Within r²SCAN, Ba3O5Si (space group I4/mcm, tetragonal) is found to have an E_form of -3.20 eV/atom. Within r²SCAN+D3(BJ), HfS5TeZr2 (space group P1, triclinic) (ordered P1 structure with 56% unlike-atom pairs) is found to have an E_form of -1.72 eV/atom. Within rVV10, BSbSe (space group R-3m, rhombohedral) is found to have an E_form of 0.54 eV/atom. Within vdW-DF-cx, Ru3Se4 (space group R-3m, rhombohedral) (remark: doubtful: it includes the strain energy of another functional's geometry) is found to have an E_form of 0.13 eV/atom. Within PET-MAD-S 1.6 (machine-learned potential), AgCsF6 (space group R-3, rhombohedral) is found to have an E_form of -1.49 eV/atom. Cd3SSe3Sn (space group Cm, monoclinic) was studied in PBEsol, where its E_form equals -0.48 eV/atom. Se2Sn3Te (space group P2/m, monoclinic) was studied in LAK (remark: doubtful: it includes the strain energy of another functional's geometry), where its E_form equals -0.22 eV/atom. Within vdW-DF-cx, Ca2N5W2 (space group C2/m, monoclinic) (remark: doubtful: it includes the strain energy of another functional's geometry) is found to have an E_form of -1.12 eV/atom. AlInPt (space group P4/nmm, tetragonal) was studied in RPA@r²SCAN, where its E_form equals -0.71 eV/atom. Within PBEsol, MoW3Co8 (space group P-4m2) is found to have an E_form of -0.02 eV/atom. V2PdNi3 (space group P4/mmm) was studied in HSE06, where its E_form equals -0.04 eV/atom. CCl6TeZn6 (space group P4/mmm, tetragonal) was studied in PET-OMat-S (machine-learned potential), where its E_form equals -0.46 eV/atom.